## Mo8CP3 [P422]
AM05 results
remark: doubtful: it includes the strain energy of another functional's geometry
energy of mixing from Mo2P and Mo2C in the I4/mcm structure: 46.46 meV/atom